Simulation summary

[r²SCAN] a-InGaZnO4 obtained at a quenching rate of 3 K ps⁻¹, O atom (bonded to 2 Ga and 2 Zn; 3.62 Å from the defect) at interstitial H (charge +1; as a hydroxyl; nearest metals Zn at 2.4 Å, In at 2.7 Å, Zn at 2.9 Å, Ga at 3.0 Å and Zn at 3.0 Å) (remark: such values missed their lab check; a learned potential made the glass; includes a lasting rearrangement of the glass): quadrupole coupling C_Q of ¹⁷O = 4.75 MHz, field-gradient asymmetry η = 0.56